With VASP (PBE), we obtain for 10 um 3C-GaN with 7E15/cm3 doping a VBR of 738 V, a tunneling current density at breakdown (log10) of -4.55 A/cm², a v_drift of electrons at breakdown of 1.21 10⁷ cm/s and a hole impact ionization threshold energy of 2.93 eV. Calculations on a 1-µm-thick GaAs layer doped at 2 × 10¹⁵ cm⁻³ with diode avalanche simulation with ionisation coefficients from HSE06-matched PBE bands and PBE phonons yield a VBR of 30.7 V. With VASP (PBE), we obtain for a 1 µm thick GaP layer with a doping concentration of 3 × 10¹⁶ cm⁻³ a VBR of 36.0 V, an electron ionisation threshold energy of 2.74 eV and a v_drift of electrons at breakdown of 0.698 10⁷ cm/s. With VASP (mBJ), we obtain for a 0.7 µm thick Al3InP4 layer with a doping concentration of 3 × 10¹⁶ cm⁻³ a VBR of 51.2 V, an electron ionisation threshold energy of 3.56 eV and a v_drift of electrons at breakdown of 0.626 10⁷ cm/s. With VASP (PBE), we obtain for 20 µm of 2H-AlN, doped to 2e15 cm⁻³ a VBR of 8790 V, a critical electric field of 4.83 MV/cm, a tunneling current density at breakdown (log10) of -7.56 A/cm² and a hole impact ionization threshold energy of 5.59 eV. With Quantum ESPRESSO (PBE), we obtain for 12 um 3C-BP with 2E15/cm3 doping a VBR of 459 V, a critical electric field of 0.614 MV/cm, a field giving 10⁴ impact ionizations per electron per centimeter of 0.762 MV/cm and a v_drift of electrons at breakdown of 1.34 10⁷ cm/s. Calculations on 10 um 3C-SiC with 7E15/cm3 doping with PBE bands corrected to HSE06 with PBE electron-phonon scattering, in energy-diffusion and device equations yield a VBR of 622 V. Calculations on 10 µm of 2H-AlGaN2, doped to 2.9e16 cm⁻³ with Quantum ESPRESSO (PBE) yield a VBR of 975 V, a critical electric field of 3.42 MV/cm, a tunneling current density at breakdown (log10) of -3.51 A/cm² and a v_drift of electrons at breakdown of 0.933 10⁷ cm/s. Calculations on 9 um 3C-BN with 2E15/cm3 doping with VASP (PBE) yield a VBR of 3150 V, a field giving 10⁴ impact ionizations per electron per centimeter of 7.30 MV/cm and a hole impact ionization threshold energy of 6.45 eV. With diode avalanche simulation with ionisation coefficients from HSE06-matched PBE bands and PBE phonons, we obtain for 1.5 µm of Ga2AsP, doped to 1e15 cm⁻³ a VBR of 62.1 V. With VASP (mBJ), we obtain for 1 µm of In2AsP, doped to 3e16 cm⁻³ a VBR of 34.0 V, a tunneling current density at breakdown (log10) of -3.63 A/cm², an electron ionisation threshold energy of 3.02 eV, a v_drift of electrons at breakdown of 0.462 10⁷ cm/s and a field required for a hole-initiated impact ionization coefficient of 10⁴/cm of 0.359 MV/cm. Calculations on 1.05 µm of Al2AsP, doped to 1e15 cm⁻³ with VASP (mBJ) yield a VBR of 66.5 V, an electron ionisation threshold energy of 3.76 eV and a v_drift of electrons at breakdown of 0.671 10⁷ cm/s. Calculations on 2H-Al3GaN4 (thickness 20 µm, doping 4e15 cm⁻³) with VASP (PBE) yield a VBR of 5960 V, a critical electric field of 3.84 MV/cm, a tunneling current density at breakdown (log10) of -7.77 A/cm² and a hole impact ionization threshold energy of 4.68 eV. With VASP (mBJ), we obtain for a 1-µm-thick Al3GaAs4 layer doped at 1 × 10¹⁵ cm⁻³ a VBR of 46.2 V and an electron ionisation threshold energy of 3.36 eV. Calculations on 14 um 3C-BN with 2E15/cm3 doping with VASP (PBE) yield a VBR of 4650 V, a field giving 10⁴ impact ionizations per electron per centimeter of 7.30 MV/cm and a hole impact ionization threshold energy of 6.45 eV. Calculations on 10 um 3C-Al3GaN4 with 2E15/cm3 doping with VASP (PBE) yield a VBR of 2320 V, a tunneling current density at breakdown (log10) of -10.5 A/cm², a field giving 10⁴ impact ionizations per electron per centimeter of 3.57 MV/cm, a v_drift of electrons at breakdown of 1.10 10⁷ cm/s and a hole impact ionization threshold energy of 4.02 eV. With VASP (PBE), we obtain for 1.4 µm of Al3GaAs3P, doped to 1e15 cm⁻³ a VBR of 58.2 V and an electron ionisation threshold energy of 2.72 eV. With diode avalanche simulation with ionisation coefficients from HSE06-matched PBE bands and PBE phonons, we obtain for a 1.5-µm-thick GeSi layer doped at 1 × 10¹⁵ cm⁻³ a VBR of 40.3 V. Calculations on 4H-C with a thickness of 10 µm and a doping concentration of 1 × 10^16 cm^-3 with Quantum ESPRESSO (PBE) yield a VBR of 2120 V, a v_drift of electrons at breakdown of 1.34 10⁷ cm/s and a hole impact ionization threshold energy of 6.50 eV. With VASP (mBJ), we obtain for a 1-µm-thick AlAs layer doped at 1 × 10¹⁵ cm⁻³ a VBR of 50.6 V and a field required for a hole-initiated impact ionization coefficient of 10⁴/cm of 0.589 MV/cm. Calculations on a 0.95-µm-thick Al3GaSb4 layer doped at 1 × 10¹⁵ cm⁻³ with VASP (mBJ) yield a VBR of 27.7 V, a v_drift of electrons at breakdown of 0.471 10⁷ cm/s and a field required for a hole-initiated impact ionization coefficient of 10⁴/cm of 0.307 MV/cm. Calculations on a 0.5-µm-thick Ga4AsP3 layer doped at 1 × 10¹⁵ cm⁻³ with diode avalanche simulation with ionisation coefficients from HSE06-matched PBE bands and PBE phonons yield a VBR of 26.2 V. With diode avalanche simulation with ionisation coefficients from HSE06-matched PBE bands and PBE phonons, we obtain for a 1.15-µm-thick AlIn3P4 layer doped at 1 × 10¹⁵ cm⁻³ a VBR of 69.7 V. Calculations on a 1.4 µm thick AlInAs2 layer with a doping concentration of 3 × 10¹⁶ cm⁻³ with VASP (mBJ) yield a VBR of 44.3 V, a tunneling current density at breakdown (log10) of -12.8 A/cm², an electron ionisation threshold energy of 3.06 eV and a v_drift of electrons at breakdown of 0.478 10⁷ cm/s.